ordered Ga<sub>0.5</sub>Al<sub>0.5</sub>N (Cm) | DFT-PBEsol | hole mass (harmonic mean over directions): 0.508 m_e
Mg5Zn2O7 (R-3m), -2.25% uniaxial strain along [11-20] | DFT-PBEsol | hole mass (harmonic mean over directions): 1.095 m_e | energy relative to the unstrained cell: 4.425 meV/atom | uniaxial stress, positive in tension: -6.674 GPa
O<sub>6</sub>Sn<sub>2</sub>TiZr (I4mm) | MS2 | hole mass (harmonic mean over directions): 0.462 m_e
CsAgF2 (R-3m) | revPBE (remark: doubtful) | hole mass (harmonic mean over directions): 2.992 m_e
Cd3ZnTe2Se2 (Cmm2), -0.75% uniaxial strain along [010] | revPBE+D3 | hole mass (harmonic mean over directions): 0.195 m_e
CSeSnZn (I2<sub>1</sub>2<sub>1</sub>2<sub>1</sub>) | r2SCAN+D3(BJ) (remark: doubtful: the gap is so narrow that the bands may be inverted) | hole mass (harmonic mean over directions): 0.113 m_e
AlGaO<sub>6</sub>Sc<sub>2</sub> (Cm) | DFT-PBE (remark: doubtful) | hole mass (harmonic mean over directions): 2.536 m_e
AgCdO<sub>4</sub>P (Cmcm) | DFT-PBE (remark: doubtful) | hole mass (harmonic mean over directions): 1.596 m_e
BN<sub>4</sub>ScY<sub>2</sub> (Pmm2) | DFT-PBE (remark: doubtful: the gap is so narrow that the bands may be inverted) | hole mass (harmonic mean over directions): 0.247 m_e
KO<sub>3</sub>Pd<sub>2</sub> (R-3m) | DFT-PBEsol (remark: doubtful) | hole mass (harmonic mean over directions): 1.029 m_e
zinc blende AlP | DFT (LDA) | hole mass (harmonic mean over directions): 0.334 m_e
AlAs<sub>3</sub>In<sub>2</sub> (Pm), -1.2% strain applied along the [100] axis | DFT (r2SCAN) | hole mass (harmonic mean over directions): 0.148 m_e | energy relative to the unstrained cell: 1.074 meV/atom | uniaxial stress, positive in tension: -1.065 GPa
HfO<sub>2</sub>PbS (P4/mmm), under 3 GPa | DFT (r2SCAN) (remark: doubtful) | hole mass (harmonic mean over directions): 0.287 m_e
ordered In<sub>0.5</sub>Ga<sub>0.5</sub>P (P3m1), under biaxial strain of +3% in the (0001) plane | DFT-PBE | hole mass (harmonic mean over directions): 0.132 m_e | energy relative to the unstrained cell: 17.86 meV/atom | mean in-plane stress, positive in tension: 3.904 GPa
B6N5P (R32) | DFT (LDA) | hole mass (harmonic mean over directions): 0.452 m_e
Li2Ca2AsSb (P4mm) | DFT-PBE (remark: doubtful) | hole mass (harmonic mean over directions): 1.213 m_e
MgCd5Se3Te3 (P3m1), -1% uniaxial strain along [0001] | DFT-PBEsol | hole mass (harmonic mean over directions): 0.189 m_e | energy relative to the unstrained cell: 0.584 meV/atom | uniaxial stress, positive in tension: -0.519 GPa
ordered AlP<sub>0.6</sub>As<sub>0.4</sub> (I-4m2) | PBE+D3 | hole mass (harmonic mean over directions): 0.326 m_e
MgIn2HfO6 (P-3m1), +2.25% uniaxial strain along [11-20] | DFT (LDA) (remark: doubtful) | hole mass (harmonic mean over directions): 1.653 m_e
AgBiNb<sub>2</sub>O<sub>6</sub> (Pmm2) | LAK (remark: doubtful) | hole mass (harmonic mean over directions): 0.858 m_e
Bi<sub>2</sub>Cd<sub>3</sub>Cl<sub>8</sub>S<sub>2</sub> (C2/m) | PBE+D3(BJ) | hole mass (harmonic mean over directions): 1.765 m_e
BaPbTi2O6 (Amm2), at 6 GPa | DFT-PBEsol (remark: doubtful) | hole mass (harmonic mean over directions): 0.842 m_e
Ba<sub>4</sub>O<sub>15</sub>SnZr<sub>5</sub> (Cmmm) | DFT-PBEsol (remark: doubtful) | hole mass (harmonic mean over directions): 1.289 m_e
Ba3ZrSn2O9 (Cmmm) | DFT-PBE (remark: doubtful) | hole mass (harmonic mean over directions): 1.105 m_e
Ge<sub>3</sub>N<sub>8</sub>SiSn<sub>2</sub> (C2), under biaxial strain of +2.4% in the (001) plane | DFT-PBE (remark: doubtful) | hole mass (harmonic mean over directions): 1.677 m_e
Al<sub>4</sub>AsPSb<sub>2</sub> (P3m1) | DFT-PBEsol (remark: doubtful: the gap is so narrow that the bands may be inverted) | hole mass (harmonic mean over directions): 0.258 m_e
ordered Sn<sub>0.5</sub>Ge<sub>0.5</sub>Se (Pmc2<sub>1</sub>) | GLLB-SC | hole mass (harmonic mean over directions): 0.401 m_e
rock salt SSr (Fm-3m), uniaxial strain ∥ [001]: +3%, transverse dimensions constant | DFT-PBEsol | hole mass (harmonic mean over directions): 0.509 m_e | energy relative to the unstrained cell: 7.942 meV/atom | uniaxial stress, positive in tension: 3.005 GPa
HfGeSi4N8 (Pm), -2.4% biaxial strain in the (001) plane | DFT-PBEsol (remark: doubtful) | hole mass (harmonic mean over directions): 1.231 m_e
HfO<sub>6</sub>Pb<sub>2</sub>Ti (R3m) | DFT-PBEsol | hole mass (harmonic mean over directions): 0.594 m_e | shear modulus (Hill average): 44.03 GPa | Young's modulus (Hill average): 119.9 GPa | elastic constant C11: 256.3 GPa | elastic constant C12: 116.4 GPa
WMoO6 (P21), +0.75% uniaxial strain along [100] | DFT (r2SCAN) (remark: doubtful: the cells may differ in a second way, such as a distortion that only some of them made, so their differences needn't come from the stated change) | hole mass (harmonic mean over directions): 1.653 m_e | energy relative to the unstrained cell: -0.432 meV/atom
C<sub>7</sub>Ge (P-43m) | revPBE | hole mass (harmonic mean over directions): 0.348 m_e